Computed values

amorphous Si$_3$N$_4$ with surface densities of 4.3 NH$_2$ and 4.3 NH per nm², reaction N-H* + Cu(dmap)2 → N-Cu(dmap)* + Hdmap (Cu(dmap)2 = bis(1-dimethylamino-2-propoxo)copper), lateral cell area 2.33 nm², under 10 Pa of gas
functional: transition-state theory on r²SCAN+rVV10
remark: this method missed its lab check on sticking probabilities; its edge-sharing tetrahedra may be unusually reactive; one patch of a glass that a learned potential made; the slab has a lower form
Arrhenius activation energy E$_a$ with the adsorbed state as initial state, T = 250 °C: 0.68 eV
log10 A (s⁻¹), reaction from the adsorbed state, 250 °C: 11.7
log10 of the forward rate constant from the adsorbed state (s⁻¹) at 250 °C: 5.2
log10(k$_{rev}$/s⁻¹) at 250 °C: 11.3
log10 of the reaction probability at 250 °C: -2.2

bare Cu(111), reaction [C5H4N]* + Ru(PhEt)(Et-chd) → [C5H4N]Ru(PhEt)* + Et-chd (Ru(PhEt)(Et-chd) = (1-ethyl-1,4-cyclohexadiene)(ethylbenzene)ruthenium) at a full inhibitor layer of pyridine (bound by pyridine → C5H4N* + ½ H2; 4.7 per nm²), less one molecule per cell,, 1.48 nm² cell, gas at 10 Pa
functional: transition-state theory on r²SCAN+rVV10
remark: not checked against measurements; from a constrained structure, not a true saddle; with estimated vibrations
Arrhenius activation energy E$_a$ with the adsorbed state as initial state, T = 250 °C: 2.74 eV
log10 A (s⁻¹), reaction from the adsorbed state, 250 °C: 15.9
log10 of the forward rate constant from the adsorbed state (s⁻¹) at 250 °C: -10.6
log10 of the reaction probability at 250 °C: -21.7